Formula; System; Theory; Remark; Final-state energy relative to the isolated neutral passivated site and gas-phase HF [eV]
Ge-centred dangling bond with Si₂Ge back-bonds near the SiO2/Si0.5Ge0.5(001) interface with Si0.5Ge0.5 at its own relaxed lattice constant; 0.5 Å into the Si0.5Ge0.5 from interface 2, total charge 0, reaction: Ge-H + HF → Ge-F + H2; RPBE; "one path at one site in one model; the products have a lower arrangement; not checked against measurements"; 0.89